When a vacancy on the N sublattice complexed with Sn incorporated on the Ga sublattice (VN–SnGa) in wurtzite GaN (charge +1, spin 1/2, about C1 symmetry, nucleus: Ga with 4 N at 1.93 to 1.95 Å, 6.51 Å from the atom with the most spin) is calculated with PBEsol on HSE06 geometries, the e²qQ/h for ⁶⁹Ga is -5.19 MHz and the atomic spin population (Voronoi partitioning) is 0.007 electrons.